First-principles data

[r2SCAN+rVV10 shifted to the HSE06 gap] Rb2KInSb2 (Ibam): refractive index n along [100] at λ = 589 nm = 3.05, index of refraction along b at a wavelength of 589 nm = 3.04, refractive index nc at 589 nm = 3.50